## Zr<sub>2</sub>N<sub>2</sub>Se (space group Immm)
DFT (r2SCAN) results
conduction-band effective mass along b: 0.34 m₀
m<sub>e</sub>* along a: 0.36 m₀